DFT results

GeIBr2 (C2/m), at 1 GPa; GW (G₀W₀@r2SCAN); theoretical band gap 4.36 eV
Zn2CdMg3S6 (#8); DSH; theoretical band gap 4.22 eV